Calculated properties

r²SCAN+rVV10 predicts that dichlorobis(cyclopentadienyl)hafnium adsorbed on a full inhibitor layer of (dimethylamino)trimethylsilane (bound by SiMe3(NMe2) + H* → SiC3H9* + C2H7N; 2.8 per nm²), less one molecule per cell, on amorphous SiO2 film surface with an areal OH density of 4.1/nm² (surface cell area 1.45 nm²) (remark: one patch of a glass that a learned potential made; the slab has a lower form) has a minimum H(molecule)–O(surface) distance of 2.35 Å, a z(Hf, precursor) − z(top heavy atom, undisturbed layer) of 1.0 Å and a sum of the Bader net atomic charges over the adsorbed molecule of 0.01 e.